DFT results

monoclinic ZrO₂ of space group P21/c doped with Sc at a 6.25% cation-site fraction and F at a 3.12% anion-site fraction, fully relaxed, single Zr₃₀Sc₂O₆₂F₂ SQS by r2SCAN+rVV10 -> mean Bader charge of Sc 2.14 e, mean Bader charge of Zr 2.68 e, mean Bader charge of O -1.34 e, mean Bader charge of F -0.81 e
nonpolar layered hexagonal GaN in which the layers are held flat and scandium substitutes for 33.3% of all cations while occupying only alternate basal layers, Ga₃₂Sc₁₆N₄₈ supercell, zero stress by r2SCAN+rVV10 -> mean Bader charge of Sc 1.91 e, mean Bader charge of Ga 1.66 e, mean Bader charge of N -1.74 e
zirconium-doped rocksalt Al₀.₇₅Sc₀.₂₅N, dopant site fraction 18.8%, compensating cation-vacancy site fraction 6.25%, fully relaxed, single Al₂₄Sc₁₂Zr₉N₄₈ SQS by r2SCAN+rVV10 -> mean Bader charge of Sc 1.89 e, mean Bader charge of Al 2.52 e, mean Bader charge of Zr 2.33 e, mean Bader charge of N -2.17 e
non-polar orthorhombic (Pbcn) HfO2 with Sc on 6.25% of the cation sites and F on 3.12% of the anion sites, stress-free, one quasi-random Hf30Sc2O62F2 cell by r2SCAN+rVV10 -> mean Bader charge of Sc 2.15 e, mean Bader charge of Hf 2.74 e, mean Bader charge of O -1.37 e, mean Bader charge of F -0.82 e
t-phase ZrO₂ (P42/nmc) with 6.25% Sc (cation-site basis) and 1.56% compensating O vacancies (O-site basis), epitaxially strained to the (111) plane of the polar phase at 0% biaxial strain, in its own lowest-energy orientation, single Zr₃₀Sc₂O₆₃ SQS by r2SCAN+rVV10 -> mean Bader charge of Sc 2.12 e, mean Bader charge of Zr 2.69 e, mean Bader charge of O -1.35 e
antipolar orthorhombic Pbca ZrO₂ with a scandium cation fraction of 18.8% and a compensating oxygen-vacancy concentration of 4.69% of O sites, fully relaxed, single Zr₂₆Sc₆O₆₁ SQS by r2SCAN+rVV10 -> mean Bader charge of Sc 2.12 e, mean Bader charge of Zr 2.68 e, mean Bader charge of O -1.35 e
polar o-ZrO₂ co-doped on the cation sublattice with Sc (6.25%) and Mo (3.12%), fully relaxed, single Zr₂₉Sc₂MoO₆₄ SQS by r2SCAN+rVV10 -> mean Bader charge of Sc 2.14 e, mean Bader charge of Zr 2.69 e, mean Bader charge of Mo 2.86 e, mean Bader charge of O -1.33 e
monoclinic Hf₀.₅Zr₀.₅O₂ of space group P21/c doped with Sc at a 6.25% cation-site fraction and F at a 3.12% anion-site fraction, fully relaxed, single Hf₁₅Zr₁₅Sc₂O₆₂F₂ SQS by r2SCAN+rVV10 -> mean Bader charge of Sc 2.14 e, mean Bader charge of Hf 2.72 e, mean Bader charge of Zr 2.68 e, mean Bader charge of O -1.35 e, mean Bader charge of F -0.81 e
wurtzite AlN with Sc on 33.3% of the cation sites, with the dopants filling adjacent basal planes in turn, stress-free, Al32Sc16N48 cell by r2SCAN+rVV10 -> mean Bader charge of Sc 1.85 e, mean Bader charge of Al 2.49 e, mean Bader charge of N -2.28 e
antipolar orthorhombic (Pbca) HfO2 with Sc on 18.8% of the cation sites and compensating vacancies on 4.69% of the O sites, stress-free, one quasi-random Hf26Sc6O61 cell by r2SCAN+rVV10 -> mean Bader charge of Sc 2.12 e, mean Bader charge of Hf 2.72 e, mean Bader charge of O -1.37 e
polar orthorhombic Hf₀.₅Zr₀.₅O₂ (space group 29) with cation-site Sc at 12.5% and compensating O vacancies on 3.12% of the O sublattice, fully relaxed, single Hf₁₄Zr₁₄Sc₄O₆₂ SQS by r2SCAN+rVV10 -> mean Bader charge of Sc 2.12 e, mean Bader charge of Hf 2.72 e, mean Bader charge of Zr 2.68 e, mean Bader charge of O -1.36 e
polar orthorhombic Hf₀.₅Zr₀.₅O₂ (space group 29) with cation-site Sc at 6.25% and compensating O vacancies on 1.56% of the O sublattice, epitaxially strained to the (111) plane of the polar phase at +2% biaxial strain, in its own lowest-energy orientation, single Hf₁₅Zr₁₅Sc₂O₆₃ SQS by r2SCAN+rVV10 -> mean Bader charge of Sc 2.12 e, mean Bader charge of Hf 2.73 e, mean Bader charge of Zr 2.69 e, mean Bader charge of O -1.36 e
Pbca-phase Hf₀.₅Zr₀.₅O₂:Sc (Sc on 6.25% of cation sites) with compensating vacancies on 1.56% and further uncompensated vacancies on 3.12% of O sites, fully relaxed, single Hf₁₅Zr₁₅Sc₂O₆₁ SQS by r2SCAN+rVV10 -> mean Bader charge of Sc 2.08 e, mean Bader charge of Hf 2.67 e, mean Bader charge of Zr 2.58 e, mean Bader charge of O -1.36 e
t-phase HfO₂ (space group P42/nmc) with 12.5 cation% Sc and 12.5 cation% Nb, fully relaxed, single Hf₂₄Sc₄Nb₄O₆₄ SQS by r2SCAN+rVV10 -> mean Bader charge of Sc 2.14 e, mean Bader charge of Hf 2.74 e, mean Bader charge of Nb 2.86 e, mean Bader charge of O -1.34 e
monoclinic (P21/c) ZrO2 with Sc on 12.5% of the cation sites and compensating vacancies on 3.12% of the O sites, stress-free, one quasi-random Zr28Sc4O62 cell by r2SCAN+rVV10 -> mean Bader charge of Sc 2.11 e, mean Bader charge of Zr 2.68 e, mean Bader charge of O -1.34 e
polar o-HfO₂ co-doped on the cation sublattice with Sc (9.38%) and P (9.38%), fully relaxed, single Hf₂₆Sc₃P₃O₆₄ SQS by r2SCAN+rVV10 -> mean Bader charge of Sc 2.13 e, mean Bader charge of Hf 2.72 e, mean Bader charge of P 3.85 e, mean Bader charge of O -1.39 e